{"formula": "monoclinic O3V", "sg": "C2/m", "xc": "r²SCAN+rVV10", "remark": "without LO-TO splitting", "highest Γ-point phonon frequency [cm^-1]": 1605}
{"formula": "tetragonal barium ditelluride", "sg": "I4/mcm", "xc": "r²SCAN+rVV10", "E above hull [meV per atom]": 0.0, "cohesive energy (E_coh) [eV atom⁻¹]": 3.84, "calculated density [g/cm^3]": 5.63, "E_form (SOC) [eV atom⁻¹]": -1.427}